r2SCAN predicts that Ca2ZnAl6 (C2/m, No. 12) has a Bader volume averaged over Ca sites of 14.5 Å^3, a Bader volume averaged over Zn sites of 23.9 Å^3 and a Bader volume averaged over Al sites of 21.1 Å^3.
r2SCAN gives CaLaMg2Ge2 (P-3m1, No. 164) a Bader volume averaged over Ca sites of 14.5 Å^3, a Bader volume averaged over La sites of 26.1 Å^3, a Bader volume averaged over Mg sites of 8.4 Å^3 and a Bader volume averaged over Ge sites of 42.6 Å^3.
r2SCAN predicts that Pt12AgIn3 (P4/mmm, No. 123) has a Bader volume averaged over Pt sites of 17.1 Å^3, a Bader volume averaged over Ag sites of 13.5 Å^3 and a Bader volume averaged over In sites of 12.7 Å^3.
r2SCAN+U+rVV10 gives RbFe2AuI8 (C2/m) a Bader volume averaged over Rb sites of 31.5 Å^3, a Bader volume averaged over Fe sites of 14.8 Å^3, a Bader volume averaged over Au sites of 23.3 Å^3 and a Bader volume averaged over I sites of 48.3 Å^3.
r2SCAN predicts that Sr2NiGa7 (P-4m2) has a Bader volume averaged over Sr sites of 18.8 Å^3, a Bader volume averaged over Ni sites of 17.9 Å^3 and a Bader volume averaged over Ga sites of 20.5 Å^3.
r2SCAN gives Zr2Rh5Ga (Pbam, No. 55) a Bader volume averaged over Zr sites of 11.9 Å^3, a Bader volume averaged over Rh sites of 17.2 Å^3 and a Bader volume averaged over Ga sites of 12.5 Å^3.
r2SCAN predicts that barite-type EuSO4 has a Bader volume averaged over Eu sites of 18.1 Å^3, a Bader volume averaged over S sites of 3.3 Å^3 and a Bader volume averaged over O sites of 13.8 Å^3.
r2SCAN predicts that Zr3Pd3Bi4 (I-43d, No. 220) has a Bader volume averaged over Zr sites of 16.4 Å^3, a Bader volume averaged over Pd sites of 21.4 Å^3 and a Bader volume averaged over Bi sites of 27.3 Å^3.
r2SCAN predicts that LaMgZnGa2 (I-4m2) has a Bader volume averaged over La sites of 24.1 Å^3, a Bader volume averaged over Mg sites of 6.8 Å^3, a Bader volume averaged over Zn sites of 20.8 Å^3 and a Bader volume averaged over Ga sites of 26.7 Å^3.
r2SCAN+rVV10 gives C12H14N2O4SZn (P-1, No. 2) a Bader volume averaged over N sites of 12.9 Å^3, a Bader volume averaged over H sites of 5.8 Å^3, a Bader volume averaged over Zn sites of 10.6 Å^3, a Bader volume averaged over C sites of 9.8 Å^3, a Bader volume averaged over O sites of 17.1 Å^3 and a Bader volume averaged over S sites of 13.5 Å^3.
r2SCAN predicts that C15 TiCo2 (Fd-3m) has a Bader volume averaged over Ti sites of 10.3 Å^3 and a Bader volume averaged over Co sites of 13.5 Å^3.
r2SCAN predicts that RuSe2 (Pa-3) has a Bader volume averaged over Ru sites of 15.4 Å^3 and a Bader volume averaged over Se sites of 18.9 Å^3.
r2SCAN gives Sr2Pd6As (C2/m, No. 12) a Bader volume averaged over Sr sites of 17.1 Å^3, a Bader volume averaged over Pd sites of 20.0 Å^3 and a Bader volume averaged over As sites of 17.7 Å^3.
r2SCAN predicts that BaYCuS3 (P21/m) has a Bader volume averaged over Ba sites of 26.3 Å^3, a Bader volume averaged over Y sites of 14.4 Å^3, a Bader volume averaged over Cu sites of 13.0 Å^3 and a Bader volume averaged over S sites of 30.0 Å^3.
r2SCAN gives ScAgAl (P-6m2, No. 187) a Bader volume averaged over Sc sites of 12.1 Å^3, a Bader volume averaged over Ag sites of 27.2 Å^3 and a Bader volume averaged over Al sites of 17.0 Å^3.
r2SCAN+U predicts that Cs2UI5Cl (I4mm, No. 107) has a Bader volume averaged over Cs sites of 44.0 Å^3, a Bader volume averaged over U sites of 21.1 Å^3, a Bader volume averaged over I sites of 54.2 Å^3 and a Bader volume averaged over Cl sites of 39.7 Å^3.
r2SCAN gives CaZrIr2Al (I-4m2) a Bader volume averaged over Ca sites of 13.8 Å^3, a Bader volume averaged over Zr sites of 14.4 Å^3, a Bader volume averaged over Ir sites of 32.3 Å^3 and a Bader volume averaged over Al sites of 8.2 Å^3.
r2SCAN+U gives Na2ZnMn2O6 (C2/m, No. 12) a Bader volume averaged over Na sites of 8.1 Å^3, a Bader volume averaged over Zn sites of 8.6 Å^3, a Bader volume averaged over Mn sites of 6.8 Å^3 and a Bader volume averaged over O sites of 13.6 Å^3.
r2SCAN predicts that AlCrS3 (Pnma, No. 62) has a Bader volume averaged over Al sites of 5.2 Å^3, a Bader volume averaged over Cr sites of 9.8 Å^3 and a Bader volume averaged over S sites of 29.0 Å^3.
r2SCAN predicts that CdPd3O4 (Pm-3n, No. 223) has a Bader volume averaged over Cd sites of 13.3 Å^3, a Bader volume averaged over Pd sites of 14.2 Å^3 and a Bader volume averaged over O sites of 9.9 Å^3.
r2SCAN predicts that Hf2ZrTiN4 (P2/m) has a Bader volume averaged over Hf sites of 10.7 Å^3, a Bader volume averaged over Zr sites of 11.2 Å^3, a Bader volume averaged over Ti sites of 8.8 Å^3 and a Bader volume averaged over N sites of 12.2 Å^3.
r2SCAN gives lanarkite-type Pb2O(SeO4) a Bader volume averaged over Pb sites of 22.9 Å^3, a Bader volume averaged over Se sites of 8.4 Å^3 and a Bader volume averaged over O sites of 15.7 Å^3.
r2SCAN+rVV10 gives TaNb2Te4S2 (P3m1, No. 156) a Bader volume averaged over Ta sites of 13.8 Å^3, a Bader volume averaged over Nb sites of 15.4 Å^3, a Bader volume averaged over Te sites of 32.3 Å^3 and a Bader volume averaged over S sites of 27.1 Å^3.
r2SCAN+rVV10 gives C2H7O8P2Yb (P-1) a Bader volume averaged over Yb sites of 12.5 Å^3, a Bader volume averaged over H sites of 3.8 Å^3, a Bader volume averaged over C sites of 9.1 Å^3, a Bader volume averaged over P sites of 3.5 Å^3 and a Bader volume averaged over O sites of 16.8 Å^3.
r2SCAN+U predicts that Y4NiMn3O12 (P-1) has a Bader volume averaged over Y sites of 12.0 Å^3, a Bader volume averaged over Ni sites of 8.5 Å^3, a Bader volume averaged over Mn sites of 7.2 Å^3 and a Bader volume averaged over O sites of 12.0 Å^3.
r2SCAN predicts that Ba2Ru2As2N (C2/m, No. 12) has a Bader volume averaged over Ba sites of 25.9 Å^3, a Bader volume averaged over Ru sites of 18.8 Å^3, a Bader volume averaged over As sites of 25.2 Å^3 and a Bader volume averaged over N sites of 13.2 Å^3.
r2SCAN+rVV10 gives K3YAc2Te6 (C2/m, No. 12) a Bader volume averaged over K sites of 22.8 Å^3, a Bader volume averaged over Y sites of 17.1 Å^3, a Bader volume averaged over Ac sites of 27.5 Å^3 and a Bader volume averaged over Te sites of 54.3 Å^3.
r2SCAN+U predicts that BaTi6O11 (Cmc2_1, No. 36) has a Bader volume averaged over Ba sites of 23.2 Å^3, a Bader volume averaged over Ti sites of 7.6 Å^3 and a Bader volume averaged over O sites of 13.1 Å^3.
r2SCAN+rVV10 gives KCuTiTeSe2 (Cmcm, No. 63) a Bader volume averaged over K sites of 21.3 Å^3, a Bader volume averaged over Cu sites of 13.8 Å^3, a Bader volume averaged over Ti sites of 10.4 Å^3, a Bader volume averaged over Te sites of 35.2 Å^3 and a Bader volume averaged over Se sites of 33.5 Å^3.
r2SCAN predicts that La6NiAu2N (P21/c) has a Bader volume averaged over La sites of 26.6 Å^3, a Bader volume averaged over Ni sites of 25.6 Å^3, a Bader volume averaged over Au sites of 37.6 Å^3 and a Bader volume averaged over N sites of 15.8 Å^3.
r2SCAN predicts that Sr3Pt2P3 (Cmcm, No. 63) has a Bader volume averaged over Sr sites of 18.5 Å^3, a Bader volume averaged over Pt sites of 26.0 Å^3 and a Bader volume averaged over P sites of 24.7 Å^3.
r2SCAN predicts that HoPtF7 (P21/c) has a Bader volume averaged over Ho sites of 12.2 Å^3, a Bader volume averaged over Pt sites of 12.1 Å^3 and a Bader volume averaged over F sites of 13.7 Å^3.